Computed values

When BeThN2 (Pnma) is calculated with DFT-r2SCAN, the clamped-ion permittivity ε_∞ computed with the r2SCAN functional is 7.47.

When sodium calcium bromide (Na2CaBr4) (I4/mmm, #139) is calculated with DFT-r2SCAN, the clamped-ion permittivity ε_∞ computed with the r2SCAN functional is 2.87.

When barium cadmium arsenide (Ba2CdAs2) (Cmc2_1, #36) is calculated with DFT-r2SCAN, the clamped-ion permittivity ε_∞ computed with the r2SCAN functional is 9.43.

We ran DFT-r2SCAN on BaSr3N2Br2 (R-3m, #166) and found that its clamped-ion permittivity ε_∞ computed with the r2SCAN functional is 4.64.

We ran DFT-r2SCAN on Li3CuMgBeAl4Se2S8 (P1, #1) and found that its clamped-ion permittivity ε_∞ computed with the r2SCAN functional is 4.57.

We ran DFT-r2SCAN on mercury(II) molybdate (C2/c, #15) and found that its clamped-ion permittivity ε_∞ computed with the r2SCAN functional is 4.95.

We ran DFT-r2SCAN on Tl2Ga2Se3S (C2/c, #15) and found that its clamped-ion permittivity ε_∞ computed with the r2SCAN functional is 6.99.

When K4Li3Tl2Ga3F18 (P-3m1, #164) is calculated with DFT-r2SCAN, the clamped-ion permittivity ε_∞ computed with the r2SCAN functional is 2.39.

When BaLuHO2 (P2_12_12_1, #19) is calculated with DFT-r2SCAN, the clamped-ion permittivity ε_∞ computed with the r2SCAN functional is 4.09.

When Y3BeBS7 (P6_3, #173) is calculated with DFT-r2SCAN, the clamped-ion permittivity ε_∞ computed with the r2SCAN functional is 6.14.

We ran DFT-r2SCAN on sodium indium aluminum selenide (NaInAl2Se4) (I422, #97) and found that its clamped-ion permittivity ε_∞ computed with the r2SCAN functional is 7.07.

We ran DFT-r2SCAN on half-Heusler TaIrSn and found that its clamped-ion permittivity ε_∞ computed with the r2SCAN functional is 16.67.

When Al2SF4 (P4_2/n, #86) is calculated with DFT-r2SCAN, the clamped-ion permittivity ε_∞ computed with the r2SCAN functional is 2.75.

Experiment gives Cu2ZnGeS4 (phase not stated) an electronic permittivity of 6.3 (Sellmeier extrapolation to infinite wavelength, spectroscopic ellipsometry). When wurtzstannite copper zinc germanium sulfide is calculated with DFT-r2SCAN, the clamped-ion permittivity ε_∞ computed with the r2SCAN functional is 7.71.

We ran DFT-r2SCAN on lithium indium oxide (Fd-3m, #227) and found that its clamped-ion permittivity ε_∞ computed with the r2SCAN functional is 3.74.

We ran DFT-r2SCAN on vacancy-ordered double perovskite cesium platinum iodide and found that its clamped-ion permittivity ε_∞ computed with the r2SCAN functional is 4.67.

We ran DFT-r2SCAN on cerium thorium oxide (CeTh7O16) (R-3m, #166) and found that its clamped-ion permittivity ε_∞ computed with the r2SCAN functional is 4.80.

We ran DFT-r2SCAN on SiAsH (P3m1, #156) and found that its clamped-ion permittivity ε_∞ computed with the r2SCAN functional is 5.99.

We ran DFT-r2SCAN on silver gallium aluminum oxide (Ag2GaAlO4) (Pc, #7) and found that its clamped-ion permittivity ε_∞ computed with the r2SCAN functional is 4.14.

We ran DFT-r2SCAN on LiSiB6 (Cmce, #64) and found that its clamped-ion permittivity ε_∞ computed with the r2SCAN functional is 7.87.

When OsTeSe (P2_13, #198) is calculated with DFT-r2SCAN, the clamped-ion permittivity ε_∞ computed with the r2SCAN functional is 16.05.

When orthorhombic indium monosulfide is calculated with DFT-r2SCAN, the clamped-ion permittivity ε_∞ computed with the r2SCAN functional is 8.39.

When AlZr3Ti5WO20 (P-1, #2) is calculated with DFT-r2SCAN, the clamped-ion permittivity ε_∞ computed with the r2SCAN functional is 5.81.

We ran DFT-r2SCAN on La3Si6N11 (P4bm) and found that its clamped-ion permittivity ε_∞ computed with the r2SCAN functional is 5.12.

When Ba4Sc7HfZr4AsS23 (P1, #1) is calculated with DFT-r2SCAN, the clamped-ion permittivity ε_∞ computed with the r2SCAN functional is 5.91.

When Li3Ti7Ir7Cu3Ga3Sb4 (R3, #146) is calculated with DFT-r2SCAN, the clamped-ion permittivity ε_∞ computed with the r2SCAN functional is 21.16.

We ran DFT-r2SCAN on Pb2ZnSi2O7 (Fddd) and found that its clamped-ion permittivity ε_∞ computed with the r2SCAN functional is 3.76.

We ran DFT-r2SCAN on Cu3Be2B3Te8 (P-4) and found that its clamped-ion permittivity ε_∞ computed with the r2SCAN functional is 9.93.

When LaW2SbO9 (C2/c, #15) is calculated with DFT-r2SCAN, the clamped-ion permittivity ε_∞ computed with the r2SCAN functional is 3.48.

We ran DFT-r2SCAN on mercury zinc tin phosphide (Hg2Zn3Sn5P10) (Fdd2, #43) and found that its clamped-ion permittivity ε_∞ computed with the r2SCAN functional is 11.82.

We ran DFT-r2SCAN on ordered AlSb0.25As0.75 (P-43m, #215) and found that its clamped-ion permittivity ε_∞ computed with the r2SCAN functional is 8.80.

When ordered Hg0.25Zn0.75O (I-4m2, #119) is calculated with DFT-r2SCAN, the clamped-ion permittivity ε_∞ computed with the r2SCAN functional is 4.78.